{"formula": "CrFe2Al", "sg": "Fm-3m", "xc": "PET-OMat-S (machine-learned potential)", "lowest optical phonon at the zone centre (negative if imaginary) [cm⁻¹]": 211.7}
{"formula": "indium oxyfluoride", "sg": "Fddd", "xc": "DFT-PBEsol", "lowest optical phonon at the zone centre (negative if imaginary) [cm⁻¹]": -39.23}
{"formula": "CSi3", "sg": "P3m1", "xc": "GFN1-xTB (tight binding)", "lowest optical phonon at the zone centre (negative if imaginary) [cm⁻¹]": 60.41}
{"formula": "ordered Cd0.5Hg0.5S0.75Se0.25", "sg": "Pmm2", "xc": "Stillinger-Weber (force field)", "lowest optical phonon at the zone centre (negative if imaginary) [cm⁻¹]": 56.94}
{"formula": "ordered In0.5Al0.5Sb", "sg": "R3m", "case": "at 0.5 GPa", "xc": "DFT-PBE", "lowest optical phonon at the zone centre (negative if imaginary) [cm⁻¹]": 39.72}
{"formula": "LiC", "sg": "Immm", "case": "+1.5% biaxial strain in the (001) plane", "xc": "PBE+D3(BJ)", "lowest optical phonon at the zone centre (negative if imaginary) [cm⁻¹]": 301.1}
{"formula": "ordered HgSe0.25Te0.75", "sg": "P-43m", "case": "-1.2% uniaxial strain along [111]", "xc": "DFT-PBE", "lowest optical phonon at the zone centre (negative if imaginary) [cm⁻¹]": 13.81}
{"formula": "ε-FeSi", "sg": "P213", "case": "-1% uniaxial strain along [001]", "xc": "SevenNet-0 (machine-learned potential)", "lowest optical phonon at the zone centre (negative if imaginary) [cm⁻¹]": 115.9}
{"formula": "Ba2HfCrO6", "sg": "P4/mmm", "xc": "SevenNet-l3i5 (machine-learned potential)", "lowest optical phonon at the zone centre (negative if imaginary) [cm⁻¹]": -268.0}
{"formula": "LuLaF6", "sg": "P2/m", "xc": "SevenNet-l3i5 (machine-learned potential)", "lowest optical phonon at the zone centre (negative if imaginary) [cm⁻¹]": -72.45}
{"formula": "La4N2Se3", "sg": "Pnnm", "xc": "DFT-PBE", "lowest optical phonon at the zone centre (negative if imaginary) [cm⁻¹]": 34.04}
{"formula": "LuSc4N5", "sg": "I4/m", "xc": "PET-OMat-S (machine-learned potential)", "lowest optical phonon at the zone centre (negative if imaginary) [cm⁻¹]": 181.4}